{"compound": "Ru migration in bulk Cu", "method": "RPBE+D4", "remark": "the same calculation in r2SCAN missed its lab check", "energy of the substitutional Ru above the most stable state of Ru there [eV]": 0.00, "energy of the pair of substitutional Ru and a vacancy on Cu sites above the most stable state of Ru there [eV]": 1.68}
{"compound": "Ru diffusion along the coincidence interface of Rh(111) with Al-terminated α-Al2O3(0001)", "system": "3:1 lattice match, 30° rotation, strains of -2.2% and -2.2% in Al2O3", "method": "DFT (r2SCAN)", "remark": "this method missed its lab check; an idealized interface; the cell's two interfaces act on each other across the thin layer", "energy of the substitutional Ru above the most stable state of Ru there [eV]": 0.00}